Calculated properties

Calculations on a (101)-oriented Al<sub>2</sub>SiTe surface (No. 122) with r²SCAN+rVV10 (remark: may be polar) yield a γ<sub>surf</sub> of 0.94 J m-2.
With perturbation theory (r²SCAN), we obtain for In<sub>3</sub>AlP<sub>4</sub> (No. 215) an ε<sub>∞</sub> (AMSET input) of 8.9.